Simulation summary

formula; symmetry; case; functional; remark; magnetization M [μ_B/atom]
TiCu7; Fm-3m; -; DFT (r2SCAN); -; 0.1
Ti5Ru3; Im-3m; -; vdW-DF; -; 0.0
rhombohedral Mg2ScNi9; R-3m; -; DFT (r2SCAN); -; 0.2
UFe2Ge2; I4/mmm; -; optPBE-vdW; -; 0.2
hexagonal AuCuFe2O4; P-6m2; (0001) plane strained biaxially by -2.4%; LAK; -; 1.2
tetragonal Co3NiCu2; P4mm; -; DFT (LDA); -; 0.9
tetragonal UCuC2; P4/nmm; -; DFT (r2SCAN); -; 0.3
tetragonal NpPt2Ge2; I4/mmm; -; optB86b-vdW; not the ground state; 0.8
cubic CoNi3S4; P-43m; -; DFT (r2SCAN); -; 0.2
trigonal Ta2VSnSe8; P3m1; -; r2SCAN+rVV10; -; 0.1
C6H15Cl3CuN2O; Pna21; at 1.5 GPa; HLE17; -; 0.0
cubic PuRu; Pm-3m; +2.4% axial strain along [110] at fixed cross-section; DFT (LDA); doubtful; 2.1
tetragonal Fe4Pt6CoNi; P4/mmm; P = 2 GPa; DFT-PBEsol; -; 1.3
L12 PtCo3; -; (110) plane strained biaxially by -2.4%; TM; -; 1.4
monoclinic Rb2PuO2Cl4; C2/m; (001) plane strained biaxially by +1.6%; DFT-PBEsol; -; 0.2
trigonal BaMoWO6; P-31c; -; DFT-PBEsol; -; 0.2
tetragonal Cu2InMnSe4; I-42m; -; hybrid DFT (HSE06); -; 0.5
rhombohedral Fe2AsI; R3m; in the unit cell of Fe2AsBr; SCAN; -; 1.1
CrNi2S4; P-1; -; DFT-PBEsol; not the ground state; 0.0
trigonal RuRh4Ni5; P3m1; (0001) plane strained biaxially by +2.25%; DFT (r2SCAN); doubtful; 0.6
orthorhombic MgMn2SeTe2; Immm; -; MVS; not the ground state; 1.7
hexagonal ScMn6Al2Ge4; P-6m2; FM ordering; DFT (LDA); -; 0.6
tetragonal cobalt oxyfluoride (CoOF); P41212; moments alternating up-down-up-down; mTASK; -; 0.0
trigonal Ti3Fe3CN5; P3m1; -; HSE12s; -; 0.6
tetragonal Ca2Co2O5; P4/mmm; -; DFT-PBEsol; "not the ground state; doubtful"; 0.3
tetragonal LaMn2GeSi; I4mm; (001) plane strained biaxially by +1.5%; DFT-PBEsol; -; 0.7
tetragonal Ba2GdSbO6; P4/mmm; P4/mmm configuration, 67% heteroatomic pairs; DD-r2SCANH; -; 0.7
C15 PuNi2; Fd-3m; -; hybrid DFT (HSE06); -; 1.7
ScFe2Ga4; I4/mmm; at 6 GPa; DFT-PBEsol; -; 0.5
triclinic AuFeFBr3; P1; -; r2SCANh; -; 0.0
tetragonal MnPd; P4/mmm; (001) plane strained biaxially by +2%; DFT (LDA); not the ground state; 2.1
monoclinic Mg2ScMoO6; C2/m; -; DFT-PBEsol; -; 0.1